Simulation summary

compound & space group & method & result \\
\hline
Ca$_{5}$RhAu$_{4}$ & P4/mmm & DFT (r2SCAN) & number of 4d electrons per rhodium atom in filled states 9.0; E$_{F}$-referenced center of mass of the occupied Rh 4d partial DOS -1.61 eV; number of 5d electrons per gold atom in filled states 9.8; E$_{F}$-referenced center of mass of the occupied Au 5d partial DOS -4.78 eV \\
Y$_{4}$Pd$_{3}$Al$_{16}$ & P4/mmm & DFT (r2SCAN) & number of 4d electrons per yttrium atom in filled states 2.5; E$_{F}$-referenced center of mass of the occupied Y 4d partial DOS -2.73 eV; number of 4d electrons per palladium atom in filled states 9.3; E$_{F}$-referenced center of mass of the occupied Pd 4d partial DOS -4.80 eV; number of 3p electrons per aluminum atom in filled states 2.1; E$_{F}$-referenced center of mass of the occupied Al 3p partial DOS -3.58 eV \\
WMoTe$_{2}$Se$_{2}$ & P3m1 & r²SCAN+rVV10 & number of 5d electrons per tungsten atom in filled states 5.1; mean energy of the filled tungsten 5d states measured from the valence band edge -3.02 eV; number of 4d electrons per molybdenum atom in filled states 5.3; mean energy of the filled molybdenum 4d states measured from the valence band edge -2.93 eV; number of 5s electrons per tellurium atom in filled states 1.8; mean energy of the filled tellurium 5s states measured from the valence band edge -11.87 eV \\
stannite-type Cu$_{2}$FeGeSe$_{4}$ & - & DFT (r2SCAN) & number of 4p electrons per germanium atom in filled states 2.2; number of 4p electrons per selenium atom in filled states 4.7; mean energy of the filled selenium 4p states measured from the valence band edge -3.79 eV \\